Simulation summary

r2SCAN+rVV10 gives R-3m RbNdS2(0001) on Fd-3m C(111) a shortest interatomic distance across the interface of 3.05 Å.

r2SCAN+rVV10 predicts that Fm-3m TiC(100)/F-43m GaSb(100) has a shortest interatomic distance across the interface of 1.98 Å and an interface dipole potential of 0.107 eV.

r2SCAN+rVV10 with HSE06 band edges predicts that the P-4m2 InGaSb2(100) [zincblende (110)]/P2_1/c Pb2O3(100) heterointerface has a VBO (InGaSb2 relative to Pb2O3) of 1.36 eV and a CBO (InGaSb2 relative to Pb2O3) of -0.519 eV.

r2SCAN+rVV10 gives P4/mmm MnIr(101)/Fd-3m LuRh2(111) an ideal work of separation (W_sep) of 4.48 J/m^2, a shortest interatomic distance across the interface of 2.64 Å and a ΔΦ (MnIr relative to LuRh2) of -0.131 eV.

r2SCAN+rVV10 predicts that R-3m SrCN2(01-12) on Pnma Sb2Se3(101) has an ideal work of separation (W_sep) of 0.371 J/m^2, a shortest interatomic distance across the interface of 2.33 Å and an interface dipole potential of -1.13 eV.

r2SCAN+rVV10 with HSE06 band edges gives the P6_3/mmc YSF(10-10)/Pm-3m BaSnO3(110) heterointerface, coincidence cell 2 a VBO (YSF relative to BaSnO3) of 1.31 eV and a CBO (YSF relative to BaSnO3) of 2.26 eV.

r2SCAN meta-GGA gives Be3Nb on amorphous ZrO2 (remark: a learned potential made the glass) a Φm of the separated electrode of 4.09 eV and an unrelaxed work of separation of 3.40 J/m^2.

r2SCAN+rVV10 with HSE06 band edges predicts that P42/nmc HgI2(001) on Fmmm Cs2P3(001), fit 2 has a VBO (HgI2 relative to Cs2P3) of -0.335 eV and a CBO (HgI2 relative to Cs2P3) of 0.0452 eV.

r2SCAN+rVV10 gives I4_1/a HfGeO4(112)/P6_3mc CdBr2(0001) [4H polytype], coincidence cell 2 an ideal work of separation (W_sep) of 0.266 J/m^2, a shortest interatomic distance across the interface of 3.08 Å and an interface dipole potential of 0.133 eV.

r2SCAN+rVV10 predicts that Fm-3m LiF(100)/F-43m BP(100) has a shortest interatomic distance across the interface of 2.84 Å.

r2SCAN+rVV10 gives Pm-3m TiRu(110)/F-43m ZnS(110) (remark: this method failed a lab check: work of separation) an ideal work of separation (W_sep) of 2.27 J/m^2.

r2SCAN+rVV10 with HSE06 band edges gives I41/amd BaCu2O2(001) on P-4m2 InGaAs2(100) [zincblende (110)], fit 2 a VBO (BaCu2O2 relative to InGaAs2) of -0.990 eV and a CBO (BaCu2O2 relative to InGaAs2) of 1.04 eV.